{"formula": "B1 P5 Si3", "sg": "C2/m, No. 12", "xc": "r²SCAN+rVV10", "mass density [g cm⁻³]": 2.68, "energy above the convex hull of competing phases [meV per atom]": 86, "cohesive energy of the solid [eV atom⁻¹]": 4.43, "total density of states (TDOS) at E_F [per eV per atom]": 0.13}
{"formula": "Ag1 F5 Fe1", "sg": "P-1, No. 2", "xc": "r²SCAN+U", "mass density [g cm⁻³]": 4.39, "energy above the convex hull of competing phases [meV per atom]": 18}
{"formula": "Ge2 La1 O24 Sr7 V6", "sg": "R-3m, No. 166", "case": "double counting: following, bands: r2scan, kelvin: 600", "xc": "r²SCAN+DMFT at 600 K", "spectral weight on magnetic ions normalised to the total at the poorer edge of the DMFT energy gap, assigned 0 if there is no gap or a broad band sets it [%]": 0.00}
{"formula": "Bi1 Ge1 Se4", "sg": "P-1, No. 2", "xc": "r²SCAN+rVV10", "volume [Å³ per atom]": 28.2}
{"formula": "Ca2Os2O7", "sg": "C2", "xc": "r²SCAN", "magnetic moment per atom [μB per atom]": 0.00}
{"formula": "Mg2VO3", "sg": "P-3m1", "case": "(10-12) surface", "xc": "r²SCAN+U", "surface energy γ [J/m²]": 1.19}
{"formula": "ordered Na0.5Li1.5TlBi", "sg": "P-3m1, No. 164", "xc": "r²SCAN+rVV10", "bulk modulus B_0 [GPa]": 30}
{"formula": "Zn2Ge5(NH2)4S10", "sg": "I-4", "case": "(110) surface", "xc": "r²SCAN", "surface energy γ [J/m²]": 0.23}
{"formula": "Hf3V2C2", "sg": "I4/mmm", "case": "double counting: fixed, bands: pbesol, kelvin: 300", "xc": "PBEsol+DMFT at 300 K with a fixed double counting", "spectral weight on magnetic ions normalised to the total at the poorer edge of the DMFT energy gap, assigned 0 if there is no gap or a broad band sets it [%]": 0.00}
{"formula": "C2 Cr5 Se1", "sg": "Cmmm, No. 65", "xc": "r²SCAN", "remark": "the magnetic order is undecided", "magnetic moment per atom [μB per atom]": 0.35}
{"formula": "Ca1 O12 Pd3 Ti4", "sg": "Im-3, No. 204", "xc": "r²SCAN", "mass density [g cm⁻³]": 5.86, "energy above the convex hull of competing phases [meV per atom]": 80, "cohesive energy of the solid [eV atom⁻¹]": 5.82}
{"formula": "Ni1 O5 V2", "sg": "P-1, No. 2", "xc": "r²SCAN+U", "mass density [g cm⁻³]": 4.53, "energy above the convex hull of competing phases [meV per atom]": 8}
{"formula": "B2 Co1 Os4 Sc2 W1", "sg": "P4/mmm, No. 123", "xc": "r²SCAN", "magnetic moment per atom [μB per atom]": 0.00}
{"formula": "Li4CrNbW2O12", "sg": "P1", "xc": "r²SCAN+U", "mass density [g cm⁻³]": 6.01, "energy above the convex hull of competing phases [meV per atom]": 27}
{"formula": "Sc3Co4Pd2In3", "sg": "I4/mmm", "case": "(116) surface", "xc": "r²SCAN", "surface energy γ [J/m²]": 1.56}
{"formula": "Cu4Fe2O5", "sg": "C2", "xc": "r²SCAN+U", "volume [Å³ per atom]": 14.2}